Computed values

bare Ru(0001) vs. amorphous Si3N4 (4.3 nm⁻² NH2, 4.3 nm⁻² NH), initial uptake of bis(ethylcyclopentadienyl)ruthenium after the inhibitor methoxytrimethylsilane (100 Pa; a full layer wherever it stays), precursor pressure of 10 Pa
functional: transition-state theory on rev-vdW-DF2//r²SCAN+rVV10 (no better than guessing on published processes)
remark: this method missed its lab check on sticking probabilities; first steps on ideal surfaces, not a film's selectivity; one patch of a glass that a learned potential made; the slab has a lower form; this approach missed its lab check on selectivity; uptake on Ru(0001) is rough; uptake on Si3N4 is rough
log10 of the uptake rate on Ru(0001) over that on Si3N4 (150 °C): 11.4
log10 of the uptake rate on Ru(0001) over that on Si3N4 (250 °C): 9.2
log10 of the uptake rate on Ru(0001) over that on Si3N4 (350 °C): 7.7